Calculated properties

alpha-Sn in Fd-3m, Co substituting for Sn, 1 in 32 by r2SCAN -> lattice parameter a 6.519 Å, ⟨d⟩ from the doped site to its 4 NNs 2.543 Å, ΔV/V (per-atom volumes) -2.203 %
Co3Ga3Ge in R-3m by PBEsol -> D(E) averaged from about 0.4 eV below to about 0.4 eV above EF 0.607 states/eV per atom, spin polarisation of the electronic states near the Fermi level -7.21 %, maximum local spin moment 0.355 μ_B
ScCoPt₂ in P4/mmm by HSE06 -> D(E) averaged from about 0.4 eV below to about 0.4 eV above EF 0.280 states/eV per atom, spin polarisation of the electronic states near the Fermi level -48.12 %, maximum local spin moment 2.305 μ_B
CaZnP in C2/m, (100) face, 9.6 Å film by HSE06 -> calculated bandgap energy 0.00 eV
YRu₄P₂ in P4₂/mnm, (001) face, 5.6 Å film by PBEsol -> surface energy σ 2.51 J m⁻²
Ti₅SiCN₃ in Imm2 by WC (remark: doubtful: it includes the strain energy of another functional's geometry) -> formation energy per atom -1.38 eV per atom
Ca₂Ga₄SnGe in Cmmm by AM05 (remark: doubtful: it includes the strain energy of another functional's geometry) -> mixing energy relative to CaGa₂Sn and CaGa₂Ge in the P4/mmm structure 6.147 meV per atom
CuPt-ordered In₀.₅Ga₀.₅Sb in R3m, neutral Li interstitial defect, 28-atom cell, from the pure elements by rev-vdW-DF2 (remark: doubtful: it includes the strain energy of another functional's geometry) -> E_f -0.06 eV
MgLa2 in Cmcm, (001) surface, 14.3 Å film by r2SCAN -> average nearest-neighbor distance ⟨dNN⟩ 3.417 Å, separation of the closest pair of atoms 3.369 Å
MgZrRhGa in F-43m by r2SCAN -> D(E) averaged from about 0.4 eV below to about 0.4 eV above EF 0.414 states/eV per atom
Zr₄NS, film with its surfaces parallel to the (110) planes, about 8 Å thick ({100} on the underlying tetragonal axes), with O for the outermost S by PBEsol -> D(E) averaged from about 0.2 eV below to about 0.2 eV above EF 0.889 states/eV per atom
RuRh3Co2 in P3m1, (11-20) surface, 5.3 Å film by HISS -> D(E) averaged from about 0.2 eV below to about 0.2 eV above EF 0.217 states/eV per atom, spin polarisation of the electronic states near the Fermi level -28.41 %, maximum local spin moment 2.300 μ_B
Ru₃Ir in Pmmn, (100) face, 4.3 Å film by r2SCAN -> surface energy σ 2.73 J m⁻²
Y₂Co₂Ga in P4/mbm, neutral antisite Ga on the Co sublattice, 30-atom cell by HSE06 -> D(E) averaged from about 0.4 eV below to about 0.4 eV above EF 0.489 states/eV per atom, spin polarisation of the electronic states near the Fermi level -12.39 %, M_tot per cell 10.79 μ_B, maximum local spin moment 1.731 μ_B
Zr3Se4Te2 in C2/m, sheet, 1 layer by r2SCAN+D3(BJ) -> average nearest-neighbor distance ⟨dNN⟩ 2.728 Å, thickness excluding van der Waals radii 3.760 Å, lattice parameter a 3.867 Å, b 20.04 Å
TaFeRhZn in F4̄3m, W atom occupying a Ta lattice site, 1 in 8 by r2SCAN -> substitutional energy 1.49 eV
ScMn₄P₂ in P4₂/mnm, (100) face, 13.5 Å film by r2SCAN (remark: doubtful) -> calculated bandgap energy 0.00 eV
NiSi₂ (nickel disilicide) in Fm3̄m by PBEsol -> D(E) averaged from about 0.4 eV below to about 0.4 eV above EF 0.328 states/eV per atom
BaTeSe₂ in P4mm by PBEsol+D3(BJ) (remark: doubtful: the k-mesh, or the interpolation on it, may be too coarse) -> D(E) averaged from about 0.4 eV below to about 0.4 eV above EF 0.124 states/eV per atom
NbIrNiZn in I4̄m2, Co atom occupying a Ni lattice site, 1 in 8 by PBEsol -> substitutional energy 0.04 eV
Pb₄S₂SeTe in C2/m by LDA (remark: doubtful: it includes the strain energy of another functional's geometry) -> formation energy per atom -0.57 eV per atom
Ba₃NbCr₂O₉ in P3̄m1, neutral vacant Ba site (site 2 of 2), 30-atom cell by r2SCAN+rVV10 (remark: doubtful: the cell isn't fully relaxed) -> D(E) averaged from about 0.4 eV below to about 0.4 eV above EF 0.392 states/eV per atom, spin polarisation of the electronic states near the Fermi level -7.25 %, M_tot per cell 1.263 μ_B, maximum local spin moment 2.359 μ_B
LaPd₅Al₂ in I4/mmm, neutral vacant La site, 32-atom cell, from the pure elements by r2SCAN -> E_f 4.12 eV
MnFeAl in I4mm by HSE06 -> D(E) averaged from about 0.2 eV below to about 0.2 eV above EF 0.328 states/eV per atom, spin polarisation of the electronic states near the Fermi level -7.83 %, maximum local spin moment 3.458 μ_B
VRuTe₃ in R3̄ by PBEsol+DMFT -> maximum PM-phase persistent d-shell moment 2.628 μ_B, largest instantaneous d-shell magnetic moment 2.933 μ_B
Co₃PtPd₂ in C2/m, (100) face, 10.9 Å film by r2SCAN -> total magnetic moment per atom 1.17 Bohr magnetons per atom
HfWO₄ in Cmmm by SevenNet-0 (machine-learned potential) (remark: doubtful: it relaxed to a cell whose proportions differ from the given one's by over 8%) -> lowest zone-centre optic mode frequency (negative when imaginary) 66.56 cm^-1
V2S3 in P-1, Cl substituting for S (site 2 of 3), 1 in 18 by r2SCAN -> D(E) averaged from about 0.4 eV below to about 0.4 eV above EF 0.415 states/eV per atom, spin polarisation of the electronic states near the Fermi level 94.57 %, M_tot per cell 25 μ_B, maximum local spin moment 2.040 μ_B
LaAl₃O₆ in C2/c, (001) face, 8.2 Å film by MS1 -> valence band maximum below the vacuum level 6.05 eV
Sc3In2Al3N8 in P2/m, neutral N interstitial, 32-atom cell, from the pure elements by PBEsol -> E_f 3.44 eV
WRu2Al in P4/mmm by PBEsol -> lowest zone-centre optic mode frequency (negative when imaginary) 173.9 cm^-1
stannite Cu₂CdGeTe₄, Mo atom occupying a Cd lattice site, 1 in 5 by PBEsol (remark: doubtful: the moment doesn't fit the electron count, so bands are partly filled on this k-mesh) -> calculated energy of the lowest unoccupied state relative to the highest occupied state 0.000 eV